First-principles data

Within r²SCAN on HSE06 geometries, As on N's site in wurtzite AlN (space group P63mc) (charge +2, spin 1, about Cs symmetry) is found to have a total net spin on aluminum atoms of 0.24 electrons, a total net spin on arsenic atoms of 0.91 electrons and a total net spin on nitrogen atoms of 0.84 electrons.
Aluminum-site phosphorus (PAl) in alpha-Al2O3 (space group R-3c, #167) (charge +1, spin 1/2, about C3 symmetry) was studied in HSE06 (remark: this charge is never the stable one), where its total net spin on aluminum atoms equals 0.02 electrons, its total net spin on oxygen atoms equals 0.51 electrons and its total net spin on phosphorus atoms equals 0.47 electrons.
Within PBEsol on HSE06 geometries, a complex of silicon-site aluminum and a hydrogen interstitial defect (Al_Si–H_i) in sinoite (Si2N2O) (charge +1, spin 1/2, about C1 symmetry) is found to have a total net spin on aluminum atoms of 0.00 electrons, a total net spin on hydrogen atoms of 0.00 electrons, a total net spin on nitrogen atoms of 0.87 electrons, a total net spin on oxygen atoms of 0.14 electrons and a total net spin on silicon atoms of -0.01 electrons.
A complex of gallium-site aluminum and oxygen-site nitrogen (AlGa–NO) in Ga1 In1 O4 Zn1 (space group P2/m, #10) (Ga and Zn ordered in rows, charge +2, spin 1/2, on the O site with 2 Ga and 2 Zn at a mean 1.99 Å, about Cs symmetry) was studied in DD-PBE0 on HSE06 geometries, where its total net spin on aluminum atoms equals 0.00 electrons, its total net spin on gallium atoms equals 0.00 electrons, its total net spin on indium atoms equals 0.00 electrons, its total net spin on nitrogen atoms equals 0.52 electrons, its total net spin on oxygen atoms equals 0.41 electrons and its total net spin on zinc atoms equals 0.07 electrons.
Within r²SCAN on HSE06 geometries, a complex of substitutional aluminum and substitutional sulfur (AlSi–SSi) in Si (charge 0, spin 1/2, about Cs symmetry) is found to have a total net spin on aluminum atoms of 0.01 electrons, a total net spin on sulfur atoms of 0.06 electrons and a total net spin on silicon atoms of 0.93 electrons.
Within PBEsol on HSE06 geometries, Al on Ti's site in anatase TiO2 (space group I41/amd) (charge +1, spin 1, about Cs symmetry) (remark: a lower, rearranged state exists) is found to have a total net spin on aluminum atoms of -0.01 electrons, a total net spin on oxygen atoms of 2.12 electrons and a total net spin on titanium atoms of -0.11 electrons.